HSE06+D3(BJ) run on orthorhombic Au2BrI (space group #67), I_i^0 defect, supercell of 32 atoms finished: computed maximum gap around the Fermi energy = 2.107 eV, computed highest occupied to lowest unoccupied eigenvalue gap = 0.000 eV
r²SCAN-L run on tetragonal Ta2Mn (space group #139), v_Mn^0 defect, 27-atom host supercell, Ta-rich regime (remark: doubtful: it includes the strain energy of another functional's geometry) finished: ΔEf = 1.71 eV
DFT-PBEsol run on pyrochlore Sc2Si2O7 (space group #227), Sn_Sc defect, 1 in every 8 substituted finished: energy of substitution = 6.99 eV
DFT-PBEsol run on SrLa4Ag5, (110)-oriented slab, ~8 Å thick finished: D(E) averaged from about 0.2 eV below to about 0.2 eV above EF = 1.133 states/eV per atom
rev-vdW-DF2 run on Hf2TiTe6, v_Te^0 defect (next to 3 Hf) in a sheet, supercell of 27 atoms finished: D(E) averaged from about 0.4 eV below to about 0.4 eV above EF = 0.531 states/eV per atom
DFT-r2SCAN run on monoclinic Cd3HgSeTe3 (010) (space group #8), 9.1 Å thick film finished: electron affinity = 4.09 eV
DFT-PBEsol run on orthorhombic In8PAs6Sb (space group #42), P_As^0 defect (site 1 of 2), supercell of 32 atoms finished: computed highest occupied to lowest unoccupied eigenvalue gap = 0.037 eV
DFT-r2SCAN run on MgZrPtPd (space group F-43m), neutral Pd-on-Zr antisite, 32-atom cell finished: mean radial shift ⟨Δr⟩ of the defect's first neighbours (negative if inward) = 0.054 angstrom, maximum atomic displacement in the host lattice = 0.119 angstrom
DFT-HSE06 run on tetragonal RbLiWO4 (space group #82), v_O^0 defect, supercell of 28 atoms finished: computed maximum gap around the Fermi energy = 3.735 eV, computed highest occupied to lowest unoccupied eigenvalue gap = 3.735 eV
DFT (LDA) run on In2SiS3 (space group P-1), sheet, 1 layer finished: electron affinity = 2.88 eV
DFT-r2SCAN run on orthorhombic Mg4STe3 (space group #31), Sb_S defect, 1 in every 4 substituted finished: energy of substitution = 3.75 eV
DFT-r2SCAN run on tetragonal HfNb2Si2 (100) (space group #127), 10.2 Å thick film finished: D(E) averaged from about 0.2 eV below to about 0.2 eV above EF = 0.700 states/eV per atom